LiZnInCl6 (P-31c) | r2SCAN | mean atomic volume: 22 Å³/atom